Simulation summary

1. initially bare amorphous Al2O3, after replacing 7.2 O per nm² by 2 Cl each, reaction O(surface) + Cl2(g) → 2 Cl(surface) + 1/2 O2(g), 1.11 nm² cell: RPBE//r²SCAN+rVV10 (remark: not checked against measurements; a rebuilt layer, which a real surface needn't reach; one patch of a glass that a learned potential made) cumulative average reaction energy up to this coverage, starting from zero 0.17 eV
2. restructured surface of fluorine-containing amorphous SiO2 following exchange of 4.1 oxygen atoms per nm² for 2 F apiece, reaction O(surface) + 2 HF(g) → 2 F(surface) + H2O(g), 1.45 nm² supercell: rev-vdW-DF2//r²SCAN+rVV10 (remark: not checked against measurements; a rebuilt layer, which a real surface needn't reach; one patch of a glass that a learned potential made) cumulative average reaction energy up to this coverage, starting from zero -0.90 eV, average ΔE of reaction over the coverage range from 2.8 per nm² to the present coverage -0.73 eV
3. S-covered Mo(110) at a coverage of 3.6 S atoms/nm², starting from the clean surface, reaction H2S(g) → S(surface) + H2(g), 0.84 nm² supercell: rev-vdW-DF2//r²SCAN+rVV10 (remark: r2SCAN+rVV10 missed its lab check) cumulative average reaction energy up to this coverage, starting from zero -3.12 eV
4. H-covered Rh(111) at a coverage of 8.0 H atoms/nm², starting from the clean surface, reaction 1/2 H2(g) → H(surface), 0.75 nm² supercell: rev-vdW-DF2//r²SCAN+rVV10 (remark: r2SCAN+rVV10 missed its lab check; its electronic state is in doubt; r2SCAN+rVV10's magnetism here may be an artefact) cumulative average reaction energy up to this coverage, starting from zero -0.51 eV, average ΔE of reaction over the coverage range from 5.4 per nm² to the present coverage -0.48 eV
5. Si(100)-(2×1):Cl (one Cl on each dimer atom) with 0.8 Cl per nm² replaced by F, reaction Cl(surface) + HF(g) → F(surface) + HCl(g), 1.18 nm² supercell: RPBE//r²SCAN+rVV10 (remark: r2SCAN+rVV10 missed its lab check on metals) cumulative average reaction energy up to this coverage, starting from zero -0.28 eV
6. initially bare InP(110) surface at HBr coverage of 8.2 nm⁻², reaction HBr(g) → HBr(surface, split or whole), 1.47 nm² supercell: RPA@PBEsol//r²SCAN+rVV10 (remark: r2SCAN+rVV10 missed its lab check on metals; a rebuilt layer, which a real surface needn't reach) cumulative average reaction energy up to this coverage, starting from zero -1.21 eV
7. initially bare AlN(10-10) after substitution of 4.3 N per nm², each by 3 Br, reaction N(surface) + 3/2 Br2(g) → 3 Br(surface) + 1/2 N2(g), 0.93 nm² supercell: HSE06//r²SCAN+rVV10 (remark: not checked against measurements; a rebuilt layer, which a real surface needn't reach) cumulative average reaction energy up to this coverage, starting from zero -3.30 eV
8. hydroxylated anatase TiO2(001) with a terminal OH coverage of 4.7 per nm², in which 0.8 OH per nm² have been replaced by Cl, reaction OH(surface) + HCl(g) → Cl(surface) + H2O(g), 1.28 nm² supercell: HSE06//r²SCAN+rVV10 (remark: not checked against measurements; a rebuilt layer, which a real surface needn't reach) cumulative average reaction energy up to this coverage, starting from zero -0.08 eV
9. hydroxyl-terminated monoclinic-phase HfO2(001) carrying 7.6 bridging OH groups per nm², after 0.9 OH groups per nm² were each replaced by one Cl, reaction OH(surface) + 1/2 Cl2(g) → Cl(surface) + 1/2 O2(g) + 1/2 H2(g), 1.05 nm² supercell: rev-vdW-DF2//r²SCAN+rVV10 (remark: not checked against measurements) cumulative average reaction energy up to this coverage, starting from zero 1.65 eV
10. F/ML-MoS2 at 11.5 F per nm², reaction F(g) → F(surface), 1.40 nm² supercell: rev-vdW-DF2//r²SCAN+rVV10 (remark: not checked against measurements; a rebuilt layer, which a real surface needn't reach; its electronic state is in doubt) cumulative average reaction energy up to this coverage, starting from zero -3.06 eV
11. initially bare GaN(10-10) after substitution of 3.0 N per nm², each by 3 Cl, reaction N(surface) + 3/2 Cl2(g) → 3 Cl(surface) + 1/2 N2(g), 0.99 nm² supercell: rev-vdW-DF2//r²SCAN+rVV10 (remark: not checked against measurements; a rebuilt layer, which a real surface needn't reach) cumulative average reaction energy up to this coverage, starting from zero -5.23 eV
12. initially bare Si0.5Ge0.5(100), with buckled dimers (p(2×2)), after adsorbing 6.5 Br per nm², reaction 1/2 Br2(g) → Br(surface), 1.23 nm² supercell: (RPA+rSE)@PBEsol//r²SCAN+rVV10 (remark: r2SCAN+rVV10 missed its lab check on metals; one random arrangement of the alloy) cumulative average reaction energy up to this coverage, starting from zero -2.15 eV
13. surface-hydroxylated hexagonal La2O3(0001) with a rearranged, OH-bearing structure, after replacement of 2.5 × 10¹⁴ OH/cm² with Br, reaction OH(surface) + HBr(g) → Br(surface) + H2O(g), 1.20 nm² supercell: r²SCAN+rVV10 (remark: not checked against measurements; a rebuilt layer, which a real surface needn't reach) cumulative average reaction energy up to this coverage, starting from zero -1.26 eV, average ΔE of reaction over the coverage range from 0.8 per nm² to the present coverage -1.05 eV
14. Ru(0001) with O preadsorbed in 25% of the hcp hollows (2×2) after an uptake of 11.9 × 10¹⁴ Cl atoms/cm², reaction Cl(g) → Cl(surface), 1.01 nm² supercell: RPBE//r²SCAN+rVV10 (remark: r2SCAN+rVV10 missed its lab check; a rebuilt layer, which a real surface needn't reach) cumulative average reaction energy up to this coverage, starting from zero -2.06 eV
15. TiN(100) slab, initially bare, with O surface coverage of 22.4 atoms per square nanometre, reaction 1/2 O2(g) → O(surface), 0.71 nm² supercell: r²SCAN+rVV10 (remark: not checked against measurements; a rebuilt layer, which a real surface needn't reach; the slab may be too thin) cumulative average reaction energy up to this coverage, starting from zero -3.02 eV, average ΔE of reaction over the coverage range from 16.8 per nm² to the present coverage -2.22 eV
16. rearranged form of fluorinated β-Ga2O3(010), with terminal F and bridging F, after replacing 2.2 O per nm² by 2 F each, reaction O(surface) + 2 HF(g) → 2 F(surface) + H2O(g), 1.37 nm² supercell: r²SCAN+rVV10 (remark: not checked against measurements; a rebuilt layer, which a real surface needn't reach) cumulative average reaction energy up to this coverage, starting from zero -1.02 eV, average ΔE of reaction over the coverage range from 1.5 per nm² to the present coverage -0.91 eV